Calculations on Cd3In (No. 221) with GGA-PBEsol yield an average DOS within approximately ±0.2 eV of the Fermi level of 0.333 states/eV per atom, a mean carrier speed at the Fermi energy of 14.50 10⁵ m/s, a modulus of rigidity (Hill average) of 6.32 GPa, a Hill Young's modulus EH of 18.30 GPa, a C11 of 88.38 GPa and a C12 of 41.98 GPa.
With r²SCAN+D3(BJ), we obtain for AuGeLi2 (No. 216) an average DOS within approximately ±0.2 eV of the Fermi level of 0.246 states/eV per atom and a mean carrier speed at the Fermi energy of 10.13 10⁵ m/s.
With GGA-PBE, we obtain for ordered Si0.5Sn0.5 (No. 166) an average DOS within approximately ±0.2 eV of the Fermi level of 0.224 states/eV per atom.
With revPBE, we obtain for CoFe (No. 166) an average DOS within approximately ±0.2 eV of the Fermi level of 1.127 states/eV per atom, a mean carrier speed at the Fermi energy of 2.873 10⁵ m/s, an electron spin polarization in an energy window around EF of -44.92 % and a maximum site-projected spin moment of 2.450 Bohr magnetons. Experimentally, Fe0.5Co0.5 (alloy) has an ordered moment of 2.9 μB (for Fe, neutron diffraction).
Calculations on LuCrAsS (P4/nmm) with GGA-PBEsol yield an average DOS within approximately ±0.2 eV of the Fermi level of 0.274 states/eV per atom and a maximum site-projected spin moment of 2.587 Bohr magnetons.
Calculations on BaGeNi2Sn (No. 107) (+3% axial strain in the [110] direction) with AM05 yield an average DOS within approximately ±0.2 eV of the Fermi level of 0.667 states/eV per atom.
With DFT-LDA, we obtain for ZrHfGeN (R3m) (+1.5% uniaxial strain along [0001]) an average DOS within approximately ±0.2 eV of the Fermi level of 0.395 states/eV per atom and a mean carrier speed at the Fermi energy of 6.319 10⁵ m/s.
Calculations on CIn (No. 186) (fixed InN cell) with LAK yield an average DOS within approximately ±0.2 eV of the Fermi level of 0.786 states/eV per atom and a mean carrier speed at the Fermi energy of 4.309 10⁵ m/s.
Calculations on ZrSiGe2 (Pmm2) with DFT-LDA (remark: doubtful) yield an average DOS within approximately ±0.2 eV of the Fermi level of 0.349 states/eV per atom and a mean carrier speed at the Fermi energy of 6.198 10⁵ m/s.
With DFT-LDA, we obtain for NbRu (Pm-3m) (on the lattice of HfRu) an average DOS within approximately ±0.2 eV of the Fermi level of 1.763 states/eV per atom and a mean carrier speed at the Fermi energy of 2.816 10⁵ m/s.
Calculations on NiIn2SnO6 (P-6m2) (+3.6% biaxial strain in the (0001) plane, other dimensions held) with LDA+U (remark: doubtful: the k-mesh, or the interpolation on it, may be too coarse) yield an average DOS within approximately ±0.2 eV of the Fermi level of 0.123 states/eV per atom.
With GGA-PBEsol, we obtain for Co2Ir (No. 164) (remark: not the ground state) an average DOS within approximately ±0.2 eV of the Fermi level of 1.322 states/eV per atom, a mean carrier speed at the Fermi energy of 3.160 10⁵ m/s, an electron spin polarization in an energy window around EF of -17.58 % and a maximum site-projected spin moment of 1.620 Bohr magnetons.